Simulation summary

Formula	Symmetry	System	Method	Remark	Energy of formation [eV per atom]
CuRu2Ti3	P-3m1	-	r2SCAN	-	-0.57
Cr2AlInSe6	Cm	spins ferromagnetic	r²SCAN+rVV10	-	-0.80
RbKAuAs	P21/m	-	PET-OMat-S (machine-learned potential)	-	-0.51
B5P3As2	C2	-	PBEsol	-	-0.27
Bi4SiS4	Cc	-	r2SCAN	-	-0.25
Au2GaBSe4	Ama2	-	PBEsol	-	-0.07
Ag4SeF2	I4/mmm	-	LDA	-	-0.41
Al2GaScN4	C2/m	-	SevenNet-0 (machine-learned potential)	-	-1.11
GaNi2Mg	P4_2/mmc	-	LDA	doubtful: it includes the strain energy of another functional's geometry	-0.27
AlHg7	Fm-3m	-	PET-OMat-S (machine-learned potential)	-	0.10
VMg5O6	C2/m	-	LAK	doubtful: it includes the strain energy of another functional's geometry	-2.90
AgPd2Ge	P4/mmm	-	PBEsol+SOC	doubtful: it includes the strain energy of another functional's geometry	-0.24
Bi2NiLa	P4/nmm	-	MS2	doubtful: it includes the strain energy of another functional's geometry	-0.60
MnFeAu4Zn2	P4/mmm	-	PET-OMat-S (machine-learned potential)	-	-0.09
CoGe	P6_3/mmc	wurtzite-type initial configuration	MS-PBEl	doubtful: it includes the strain energy of another functional's geometry	0.30
Be2Si2P3Bi	C2	-	SCAN+rVV10	-	-0.19
LiLa2CuO2S2	P-4m2	-	HSE06	-	-2.46
Pt2ZrNbS8	C2/m	-	r²SCAN+rVV10	-	-1.02
C8H10S4	P2_1	-	r²SCAN+D3(BJ)-ATM	-	-0.07
ZrK3NaSe2S2	Cmm2	-	vdW-DF-cx	-	-1.27
ScTlNa2Cl6	P4/mmm	-	r2SCAN	-	-1.70
Ni3Sr4Sb	Pmm2	-	r2SCAN	-	-0.25
VTi3SiC2	Cmcm	-	r²SCAN+SOC	-	-0.87
IrCo2Pt2	P4/n	-	MACE-MPA-0 (machine-learned potential)	-	0.02